Computed values

Compound	Space group	Method	Largest shear thickness coupling k2 [%]	Largest clamped film e31f [C/m²]	Largest harvesting figure [GPa]
CaHPO4·2H2O	Cc	r2SCAN+rVV10 and r2SCAN	3.6	0.25	1.1
AgAl<sub>2</sub>CuTe<sub>4</sub>	I-42m, #121	r2SCAN+rVV10 and r2SCAN	0.0	0.02	0
Mg<sub>4</sub>N<sub>12</sub>P<sub>6</sub>Se	I-43m, #217	r2SCAN	1.5	0.31	1.5
Bi<sub>5</sub>La<sub>3</sub>O<sub>12</sub>	I-43m, #217	r2SCAN	0.0	0.04	0.01